DFT results

Within r2SCAN, Li₂Na₂O₂S₂Ti (C2/m) (at 12 GPa) is found to have a computed minimum direct energy gap of 0.324 eV. Within LAK, Au₆BBi₂ (Fm3̄m) (remark: doubtful) is found to have a mean density of states in a window of roughly ±0.2 eV centred on EF of 0.399 states/eV per atom. Within PBEsol, AlGaHf₆N₂ (Amm2) (+1.6% uniaxial strain along [001]) is found to have a cell volume per atom of 16.3 A^3/atom. Cd₈Mg₂S₆Se₃Te (Pm) (at 6 GPa) was studied in r2SCAN, where its lattice parameter a equals 7.112 Å, its lattice parameter b equals 4.123 Å, its cell parameter along the c axis equals 16.91 Å, its volumetric mass density equals 5.085 g/cc, its mean nearest-neighbor separation equals 2.487 Å and its distance from selenium to the closest atom in its first coordination shell equals 2.463 Å. BaOSnSr₂ (P4/mmm) was studied in BLYP, where its wavenumber of the lowest-lying optical phonon at the Brillouin zone centre (negative if imaginary) equals 50.69 cm-1. Within LDA, Sc2Co4SnGe (P4/nmm) (on the lattice of Sc2Ir4SnGe) is found to have a mean density of states in a window of roughly ±0.4 eV centred on EF of 0.943 states/eV per atom. Within HSE06, CaB2Te4 (I4/m) is found to have a volumetric mass density of 4.780 g/cc, a mean nearest-neighbor separation of 2.403 Å, a lattice parameter a of 8.096 Å, a cell parameter along the c axis of 6.064 Å and a Te-site bond length averaged over the 2 nearest neighbours of 2.273 Å. Within LAK, Ti4RuFe3 (I4/mmm) (-2.25% biaxial strain in the (001) plane) is found to have a mean density of states in a window of roughly ±0.4 eV centred on EF of 0.218 states/eV per atom.